compound & space group & system & functional & remark & result \\
\hline
magnesium oxide & Fm$\bar{3}$m & substitutional Nb impurity at the Mg site, charge state +3 & r²SCAN & - & isotropic on-site force constant of Nb 32.9 eV/Å² \\
adlayer of dmbd on Ru(0001) & - & 1.02 nm² cell, dmbd: 2,3-dimethylbutadiene & optB88-vdW//rev-vdW-DF2 & not checked against measurements; a forced packing, past saturation & E$_{ads}$ per adsorbate at 3.9 nm⁻² (average, negative = bound) -0.69 eV \\
non-crystalline InGaZnO$_4$ & - & In atom (neighbours O at 2.11, 2.14, 2.17, 2.20 and 2.26 Å; nearest metal In at 3.22 Å; 4.85 Å from the defect) at an O vacancy (charge +1; the missing O was bonded to 2 In, 1 Ga and 1 Zn; nearest metals Ga at 1.7 Å, In at 2.4 Å, Zn at 2.6 Å, In at 2.8 Å and Zn at 3.2 Å) & LAK on r2SCAN geometries & not checked against measurements; a learned potential made the glass; the isotropic part lacks core polarization; this form is never the stable one in HSE06 & isotropic hyperfine interaction with the indium-115 nucleus 86.0 MHz; ¹¹⁵In HFCC (smallest-magnitude principal component) 84.0 MHz; second-strongest principal hyperfine coupling to the indium-115 nucleus 84.0 MHz; largest-magnitude principal value of the ¹¹⁵In hyperfine tensor 90.0 MHz \\
adsorbed SiF$_3$ on Ni/Si-terminated NiSi(111) & - & - & optB88-vdW//rev-vdW-DF2 & the same calculation in rev-vdW-DF2 missed its lab check & formation energy relative to HF(g), SiH$_4$(g) and H$_2$(g) -4.88 eV \\
the gas-phase ion-pair formation e⁻ + TiH → Ti⁺ + H⁻ + e⁻ & - & - & CCSD(T)//ωB97X-D3(BJ) & not checked against measurements & minimum energy thermochemically required for the reaction at 0 K 8.47 eV \\
wurtzite aluminum nitride & - & substitutional C impurity at the Al site, 1E20 defects/cm3 of charge -1, C relaxes away from the ideal site, no phonon scattering by carriers, direction-averaged & r2SCAN + T-matrix and Boltzmann transport & this method missed its lab check on dopants that give free carriers; the defect's scattering is probably a little low & lattice thermal conductivity suppression (1 − κ$_L$/κ$_L$,0) at 300 K 47 %; additional thermal resistivity at 300 K 2.6 m K/kW \\
pair of neutral Li and Pd atoms in vacuum & - & classical trajectories on the repulsive branch of the lowest potential curve found, at the stated c.m. energy & scalar-relativistic r2SCAN & not checked against measurements & σ$_m$ at 100 eV 1.91 Å²; σ$_m$ at 300 eV 1.02 Å²; σ$_m$ at 1000 eV 0.449 Å²; σ$_m$ at 3000 eV 0.179 Å² \\
the Σ33 (225)[1-10] symmetric tilt grain boundary in fcc Au & - & - & GGA-PBEsol & the same calculation in r2SCAN missed its lab check; a lower structure may exist; may depend on the cell's size & excess energy of the grain boundary per unit area 0.342 J m⁻² \\
Ge–O scission in GeH$_3$-OH by H$_3$PO$_4$(aq) & - & 3 additional explicit water molecules, 1 M etchant, associative mechanism & ωB97M-V/SMD//B3LYP-D4 & this method missed its lab check & free energy of the pre-reaction complex with respect to the isolated reactants at 25 °C 15.9 kJ mol⁻¹; G$_{rel}$ of the 1st TS (Ge–O formation with 2-fold H transfer, 25 °C, separated reactants as reference) 54.1 kJ mol⁻¹; ΔG(separated reactants → intermediate adduct) at 25 °C 50.0 kJ mol⁻¹; Gibbs free energy ΔG at 25 °C of the second transition state, in which the Ge–O bond breaks and H is transferred, referenced to infinitely separated reactants 50.7 kJ mol⁻¹ \\
2H-WTe$_2$ (monolayer, free-standing), defect: V_W & - & - & r2SCAN+rVV10 & such values missed their lab check & trap level E$_t$ − E$_v$ (+/0) 0.03 eV; trap depth E$_c$ − E$_t$ (+/0) 1.14 eV; (+1/0) charge transition level relative to the vacuum level -4.85 eV; trap level E$_t$ − E$_v$ (0/-) 0.70 eV; trap depth E$_c$ − E$_t$ (0/-) 0.47 eV; (0/-1) charge transition level relative to the vacuum level -4.17 eV \\
gas-phase electron-impact dissociative ionization e + WO$_2$Br → WOBr⁺ + O + 2e & - & - & ωB97M-V//ωB97X-D3(BJ) & not checked against measurements & minimum energy thermochemically required for the reaction at 0 K 15.40 eV \\
carbon & Fd$\bar{3}$m & Br at an interstitial site, minimum-energy geometry along the jump path & r²SCAN & this method missed its lab check & lowest principal value of the force dipole tensor at defect charge q = +1, Fermi level at the top of the valence band (positive when it dilates the crystal) 46.3 eV; middle eigenvalue of the elastic dipole tensor, charge state +1, E$_F$ at the valence band maximum (positive for lattice expansion) 50.3 eV; largest principal elastic dipole component, q = +1, Fermi level referenced to and set at the VBM (positive sign for lattice dilation) 101.9 eV \\